V$_3$LaO$_9$ (#20) by r²SCAN => per-axis rms displacement of La atoms from equilibrium at 0 K 0.036 Å, per-axis rms displacement of V atoms from equilibrium at 0 K 0.045 Å, per-axis rms displacement of O atoms from equilibrium at 0 K 0.073 Å
LaIr2Si (Cmcm) by r²SCAN => η of the EFG at La 0.12
InPt$_2$Y$_2$ (#65) by r²SCAN => principal component of the electric field gradient at the platinum site 37.4 ×10²¹ V/m², η of the EFG at Pt 0.84
α-germanium monotelluride, point defect $\mathrm{Cr_{Ge}}$ by HSE06 => E$_{ZPL}$ (hole capture, initial charge -1) 0.48 eV, lattice relaxation energy for hole capture by the -1 charge state 0.10 eV, PL peak position for radiative hole capture by the -1 charge state 0.38 eV, photoluminescence linewidth at 300 K for recombination of a valence-band hole with the defect in charge state -1 0.17 eV
alpha-zinc pyrovanadate (#15) by r²SCAN => polaron-renormalised hole mass 6.1 m₀
FeNiGa2 (P4/mmm) by r²SCAN with spin–orbit coupling => MAE/V -0.59 MJ/m³, E$_{MAE}$ -0.18 meV per magnetic atom
Hf$_5$BN$_4$ (#87) by r²SCAN => lowest plasmon frequency 19.10 eV
FeNi2 (C2/m) by r²SCAN with spin–orbit coupling => local orbital moment on Fe with [1 0 −0.80] as the spin quantisation axis 0.059 μ_B, local orbital moment on Fe with [0.45 0 1] as the spin quantisation axis 0.054 μ_B
HgAu$_2$Ba$_2$H$_6$ (#12) by r²SCAN => principal component of the electric field gradient at the gold site 71.2 ×10²¹ V/m², η of the EFG at Au 0.74
Cu$_2$SiSeS$_2$ (#44), point defect $\mathrm{Al_{Si}}$ by HSE06 => acceptor level (0/1-) above E$_v$ 0.06 eV, acceptor level (0/1-) below E$_c$ 1.21 eV
Li3BN2 (P21/c), interstitial B by HSE06 (remark: further charges may be stable) => triple acceptor level (2-/3-) above E$_v$ 4.29 eV, triple acceptor level (2-/3-) below E$_c$ 0.41 eV
CaBr$_2$·6H$_2$O (#150), point defect $\mathrm{Tm_{Ca}}$, under the most favorable growth conditions for the defect by r²SCAN+rVV10 with HSE06 band edges => charge-state -1 formation energy (E$_F$ at the VB maximum) 5.79 eV
InLaOSe$_2$ (#129) by HSE06 with spin–orbit coupling => intrinsic S at T = 900 K (DOS scattering model) -55 uV/K
zircon-type scandium orthoarsenate (#141), point defect $\mathrm{O_{i}}$ by r²SCAN with HSE06 band edges (remark: further charges may be stable) => triple donor level (3+/2+) above E$_v$ 0.11 eV
Zn$_2$IrMo (#99) by r²SCAN => principal component of the electric field gradient at the iridium site 0.89 ×10²¹ V/m², η of the EFG at Ir 0.00
scandium sesquisulfide (#70), point defect $\mathrm{Mn_{Sc}}$, 16g site at (0.12, 0.12, 0.04), under growth conditions most favorable to the defect by r²SCAN with HSE06 band edges => defect formation energy at mid-gap 0.49 eV
ZnAuF6 (P21/c) by r²SCAN => magnitude of the Au quadrupole coupling constant 303 MHz, highest zero-field quadrupole resonance frequency of the Au nuclei 152 MHz
Ag2HgF6 (P-1) by r²SCAN+rVV10 => principal component of the electric field gradient at the mercury site -27.3 ×10²¹ V/m², η of the EFG at Hg 0.72, magnitude of the Hg quadrupole coupling constant 255 MHz, highest zero-field quadrupole resonance frequency of the Hg nuclei 138 MHz
IrF3 (R-3c), Cl on F's site, in the growth that favours it most by r²SCAN with HSE06 band edges => defect formation energy at mid-gap 0.70 eV
cubic GaP(100) with a tetragonal AlGaAs$_2$(001) [zincblende (100)] overlayer, fit 2 by r²SCAN+rVV10 => work of separation 2.81 J m-2, interfacial dipole shift -0.03 eV
rhombohedral BiI$_3$(01$\bar{1}$2) with a tetragonal AgInSe$_2$(101) overlayer by r²SCAN+rVV10 => interface dipole potential step ΔV 0.22 eV
Ru5AuGa6 (Immm), 197Au Mössbauer spectrum by r²SCAN => ΔE$_Q$(Au) -1.11 mm/s, principal component of the electric field gradient at the gold site -9.47 ×10²¹ V/m², η of the EFG at Au 0.81
Cs8I3Br4 (C2/m) by r²SCAN+rVV10 => magnetic moment per atom 0.00 μB per atom
Mg3In2Se6 (R3) by r²SCAN+rVV10 => root-mean-square displacement of magnesium along the c axis at 298 K 0.135 Å, u$_{rms}$,⊥c(Mg, 298 K) 0.127 Å, root-mean-square displacement of indium along the c axis at 298 K 0.122 Å, u$_{rms}$,⊥c(In, 298 K) 0.125 Å, root-mean-square displacement of selenium along the c axis at 298 K 0.124 Å, u$_{rms}$,⊥c(Se, 298 K) 0.122 Å
SrLu2O4 (Pnma), interstitial Lu, in the growth that favours it most by r²SCAN with HSE06 band edges => charge-state +2 formation energy (E$_F$ at the VB maximum) -1.12 eV
NiMgEuH$_4$ (#198) by r²SCAN+U => Weiss temperature -0.91 K
InAuSe$_2$ (#84), 197Au Mössbauer effect by r²SCAN+rVV10 => ΔE$_Q$(Au) -5.60 mm/s, principal component of the electric field gradient at the gold site -52.7 ×10²¹ V/m², η of the EFG at Au 0.11
Pu$_2$F$_5$ (#15) by r²SCAN shifted to the HSE06 gap => refractive index at a wavelength of 589 nm 1.07
BaCrSe2 (P4/nmm) by r²SCAN with spin–orbit coupling => MAE/V -0.053 MJ/m³, E$_{MAE}$ -0.036 meV per magnetic atom
Ac4AuI5 (C2/m), 197Au Mössbauer spectrum by r²SCAN+rVV10 => ΔE$_Q$(Au) 2.38 mm/s, principal component of the electric field gradient at the gold site 20.1 ×10²¹ V/m², η of the EFG at Au 0.86
SnAu$_4$Y (#191), 197Au Mössbauer effect by r²SCAN => ΔE$_Q$(Au) 1.90 mm/s, principal component of the electric field gradient at the gold site 17.9 ×10²¹ V/m², η of the EFG at Au 0.00
C$_{26}$H$_{22}$Cl$_2$IrN$_6$ (#2) by HSE06 => computed E$_g$ (direct) 1.03 eV, bandgap calculated with spin–orbit coupling (SOC) 1.00 eV